ScGd3O (space group Pm-3m) by AM05+U (remark: not the ground state) → magnetic moment 4.4 μB/atom
AlSb, under +0.75% shear between [110] and [001] by TASK → theoretical band gap 2.1 eV [expt.: unstrained AlSb (F-43m): band gap = 1.58 eV (indirect)]